Crystal; Symmetry; Case; Functional; Energy of defect formation with the Fermi level at the gap centre [eV]
TlGeS₂; Pnma; O_S, 8d (0.16, 0.5, 0.65), at the defect's most favourable chemical potentials; r2SCAN+rVV10 with HSE06 band edges; 0.44
magnesium selenate; Cmcm; C_O, Wyckoff position 8g (0.25, 0.47, 0.25), in equilibrium with the host's decomposition products; r2SCAN with HSE06 band edges; 5.78
ZB indium phosphide; -; Al_In, under the most favorable growth conditions for the defect; r2SCAN+rVV10 with HSE06 band edges; 0.10
ordered GeSe₀.₂₅S₀.₇₅; P1̄; S_Ge, 2i site at (0.24, 0.86, 0.37), under the growth conditions most favorable for the defect; r2SCAN+rVV10 with HSE06 band edges; 1.79